Calculated properties

formula; space group; system; theory; remark; O 1s core-level shift relative to the same site in the perfect crystal [eV]; O 1s BE shift referenced to the mean over O sites in the pristine host [eV]; initial-state O 1s binding-energy shift with respect to the corresponding site in the pristine crystal [eV]; screening contribution to the O 1s binding-energy shift with respect to the corresponding site in the pristine crystal [eV]
ZnGaInO4; #10; point defect F_O, Ga and Zn ordered in rows, charge +1, on the O site with 1 Zn at 1.98 Å and 3 In at 2.15 to 2.17 Å, atom: O with 1 Zn at 2.02 Å and 3 In at 2.13 to 2.19 Å, 2.8 Å from the defect; r2SCAN ΔSCF; such values missed their lab check; 0.58; 0.35; 0.59; -0.01